Task: estimate the PBEsol+DMFT result for Mo2Al2C (P63/mmc).
Answer: largest long-lived d-shell local moment in the paramagnetic state 0.090 Bohr magnetons, largest instantaneous d-electron local moment 1.734 Bohr magnetons and m*/m_band 1.091

Q: What does PBEsol+DMFT give for Co2Ir2CuRu2 (#6)?
A: The largest long-lived d-shell local moment in the paramagnetic state is 1.278 Bohr magnetons, the largest instantaneous d-electron local moment is 1.763 Bohr magnetons and the m*/m_band is 2.117.

Task: estimate the PBEsol+DMFT result for ZrMnZn3Hg (#160) (uniaxial strain ∥ [0001]: +1.6%).
Answer: largest long-lived d-shell local moment in the paramagnetic state 2.322 Bohr magnetons and largest instantaneous d-electron local moment 2.929 Bohr magnetons

Task: estimate the PBEsol+DMFT result for LuNi5 (#191) (uniaxial strain ∥ [0001]: +3%).
Answer: largest long-lived d-shell local moment in the paramagnetic state 0.186 Bohr magnetons, largest instantaneous d-electron local moment 1.034 Bohr magnetons and m*/m_band 1.792

Q: What does PBEsol+DMFT give for MoGeO4 (#47)?
A: The largest long-lived d-shell local moment in the paramagnetic state is 1.020 Bohr magnetons, the largest instantaneous d-electron local moment is 1.905 Bohr magnetons and the m*/m_band is 2.017.

Q: What does PBEsol+DMFT give for Sc4PtNi2Al (#166)?
A: The largest long-lived d-shell local moment in the paramagnetic state is 0.110 Bohr magnetons, the largest instantaneous d-electron local moment is 1.021 Bohr magnetons and the m*/m_band is 1.153.

Task: estimate the PBEsol+DMFT result for CrCu7 (#225).
Answer: largest long-lived d-shell local moment in the paramagnetic state 4.071 Bohr magnetons and largest instantaneous d-electron local moment 4.190 Bohr magnetons

Task: estimate the PBEsol+DMFT result for MgTi2TaO6 (#146).
Answer: largest long-lived d-shell local moment in the paramagnetic state 0.706 Bohr magnetons, largest instantaneous d-electron local moment 1.494 Bohr magnetons and m*/m_band 1.689